Ti3Cu2O (space group P4132), neutral Ti vacancy, 24-atom cell, from the pure elements
functional: PBEsol
ΔEf: 1.94 eV

CsK2Br3 (space group P-3m1), neutral Cs-on-K antisite, 24-atom cell
functional: HISS
calculated largest Eg near the Fermi energy: 6.023 eV
calculated occupied-unoccupied gap: 6.023 eV

AmCl3 (americium(III) chloride) (space group P63/m), (0001) surface plane, film thickness 8.2 Å
functional: r2SCAN
remark: doubtful: it includes the strain energy of another functional's geometry
surface energy: 0.23 J/m²

CuAgN2C2O2 (space group P-1)
functional: HSE06+D3(BJ)
remark: doubtful: it includes the strain energy of another functional's geometry
energy relative to the composition-weighted average of AgNCO and CuNCO in their Cmcm forms: -7.246 meV/atom

orthorhombic silicon diselenide (space group Ibam), Cd substitutional on Si, on 1 of 12 sublattice sites
functional: r2SCAN+D3(BJ)
total magnetization of the cell: 2 μB
maximum local spin moment: 0.190 μB

FeRh2Al8 (space group Immm)
functional: PBEsol
remark: not the ground state
magnetic moment per atom: 0.09 μB/atom

Zr3MoRu2Si3 (space group Cm), neutral Si antisite on the Ru site, 27-atom supercell, elemental reference states
functional: HSE06
remark: doubtful: it includes the strain energy of another functional's geometry
ΔEf: 1.83 eV

Nb2Sn (space group I4/mmm), (0 0 1) surface plane, film thickness 9.1 Å
functional: MVS
calculated bandgap: 0.00 eV

Sr5Ge2Si (space group I4/mcm), Pb substitutional on Si, on 1 of 4 sublattice sites
functional: r2SCAN
lattice parameter along the a axis: 8.186 angstrom
length of lattice vector c: 15.87 angstrom
mean distance between the dopant and its 8 nearest neighbours: 3.583 angstrom
lattice volume change on a per-atom basis: 1.624 %

TiTa2Te4 (space group C2/m), (110) surface, 10.4 Å film
functional: PBEsol+DMFT
largest local d moment surviving at long times in the paramagnet: 1.053 μB
maximum instantaneous local moment of a d shell: 1.889 μB

NbPd5Zn (space group P4/mmm), Li substitutional on Zn, on 1 of 4 sublattice sites
functional: r2SCAN
DOS within ~0.4 eV of EF: 0.322 states/eV per atom

ordered Sn0.25Si0.75 (space group P3m1), Al substitutional on Sn (site 2 of 2), on 1 of 8 sublattice sites
functional: r2SCAN
substitutional energy: -0.17 eV

Ag3VTe4 (space group Pmn21), Br substituting for Te (site 3 of 3), 1 in 16
functional: r2SCAN
total magnetization of the cell: 1.007 μB
maximum local spin moment: 1.597 μB

NbMoPt4 (space group Pmmm)
functional: PET-OMat-S (machine-learned potential)
lowest optical phonon frequency at Γ (imaginary shown as negative): 75.13 cm^-1

IrRu3Cu2 (space group P-3m1)
functional: r2SCAN
remark: doubtful: it includes the strain energy of another functional's geometry
formation enthalpy: 0.14 eV atom⁻¹

GaAl2N3 (space group C2/m), (100) surface, 12.3 Å film
functional: r2SCAN+D3(BJ)
surface energy: 1.64 J/m²

Mg3ZnAl3 (space group P63/m), Sn substitutional on Al, on 1 of 12 sublattice sites
functional: PBEsol
DOS within ~0.4 eV of EF: 0.397 states/eV per atom

Zr2Ta2AlC3 (space group P3m1), neutral Al antisite on the Ta site (site 4 of 4), 48-atom supercell
functional: HSE06
DOS within ~0.4 eV of EF: 0.311 states/eV per atom

ZrPd2Au (space group I4/mmm)
functional: PBEsol
DOS within ~0.2 eV of EF: 0.327 states/eV per atom
⟨vF⟩: 5.875 10⁵ m/s
G_VRH: 76.65 GPa
VRH Young's modulus: 202.6 GPa
elastic stiffness c11: 254.9 GPa
elastic stiffness c12: 163.4 GPa

Mg6Nb4O15F (space group Cm)
functional: PBEsol
lattice parameter along the a axis: 11.64 angstrom
unit-cell parameter b: 6.133 angstrom
length of lattice vector c: 10.36 angstrom

L12 Fe3Ga (space group Pm-3m)
functional: mBEEF
calculated bandgap: 0.00 eV

Ta2InSe2S2 (space group Imm2), (1 0 0) surface plane, film thickness 6.8 Å
functional: PBEsol
surface energy: 1.02 J/m²

Sr2IrCu3Ga4 (space group P-4m2), neutral Cu antisite on the Ga site (site 3 of 3), 30-atom supercell
functional: LDA
DOS within ~0.4 eV of EF: 0.490 states/eV per atom

CrPt2Al (space group P4/mmm)
functional: r2SCAN
DOS within ~0.4 eV of EF: 0.462 states/eV per atom
spin polarisation of the electronic states near the Fermi level: 38.67 %
G_VRH: 84.14 GPa
VRH Young's modulus: 220.7 GPa
elastic stiffness c11: 281.9 GPa
elastic stiffness c12: 129.4 GPa